First-principles data

We ran vdW-DF3-opt1 on In2GaF5 [I4mm] (+2% uniaxial strain along [110], other dimensions held) and found that its computed bandgap is 2.7 eV.

We ran DFT-r2SCAN on K2AuCuS2 [C2/m] and found that its computed bandgap is 1.6 eV.

We ran DSH on Ba$_{2}$LaO$_{6}$Sb [Fm-3m, No. 225] and found that its computed bandgap is 7.1 eV.

We ran OFR2 on SnSi3 [Pmmn] (-2.25% biaxial strain in the (010) plane) (remark: doubtful: the gap is so narrow that the bands may be crossed or inverted) and found that its computed bandgap is 0.1 eV.

When Pb$_{3}$S$_{2}$Se$_{2}$Sn [Cmmm, No. 65] is calculated with DFT-HSE06, the computed bandgap is 0.2 eV.

We ran r2SCAN+D3(BJ) on MoRh [Cmmm, No. 65] and found that its computed bandgap is 0.0 eV. In the lab, MoRh (phase not stated) shows a band gap of 0 eV (a metal, no gap).

When Cs$_{2}$F$_{4}$Sr [I4/mmm, No. 139] is calculated with PBEsol+D3(BJ), the computed bandgap is 5.9 eV.

When Be$_{2}$Hg$_{2}$S$_{5}$Zn [I-4m2, No. 119] is calculated with DFT-r2SCAN, the computed bandgap is 1.4 eV.

We ran DFT (LDA) on copper aluminum telluride (CuAlTe$_{2}$) [Pm, No. 6] and found that its computed bandgap is 0.7 eV. As measured, CuAlTe2 (chalcopyrite, I-42d) has a band gap of 2.06 eV (300 K).

When Br$_{6}$Cu$_{2}$Te [R-3, No. 148] (+2.4% uniaxial strain along [1-100]) is calculated with rev-vdW-DF2, the computed bandgap is 0.9 eV.

When LaO$_{8}$Ta$_{2}$Y [P2, No. 3] (+2.4% biaxial strain in the (001) plane) is calculated with DFT-HSE06, the computed bandgap is 5.6 eV.

We ran HISS on Ag6Si [C2/m] and found that its computed bandgap is 0.0 eV.